Simulation summary

N12 run on VCo3Ni2 in C2/m (remark: doubtful: it includes the strain energy of another functional's geometry) finished: E_form = -0.1 eV per atom
r²SCAN run on LuCuCdAs2 in P3m1 finished: mass density = 7.718 g/cc, mean nearest-neighbour (NN) spacing = 2.601 Å, unit-cell parameter a = 4.159 Å, unit-cell parameter c = 7.193 Å, average distance from the Cd site to its 4 nearest neighbors = 2.693 Å
GGA-PBEsol run on VGeO4 in I-4 finished: softest optical mode frequency at q = 0 (negative if unstable) = 119.5 cm^-1
rev-vdW-DF2 run on TeAs₂ in P3̄m1, #164, uniaxial strain ∥ [11̄00]: +1.5% finished: strain energy E_s = 1.165 meV per atom, applied uniaxial stress (σ > 0 for tension) = 1.075 GPa